DFT results

## Sr12Ta7ReO32 (space group P1)
HSE results
calculated bandgap energy: 2.71 eV

## PdAs2 (palladium diarsenide) (space group Pa-3)
r²SCAN results
net spin moment: 0.00 μB per atom

## Cu2Ga2W3MoO16 (space group P1)
HSE results
calculated direct band gap: 1.82 eV
calculated band gap with SOC: 1.74 eV
ρ: 7.37 g/cm^3
energy relative to competing phases: 56 meV per atom

## AuAsTeO6 (space group C2)
r²SCAN results
volume: 14.5 Å^3/atom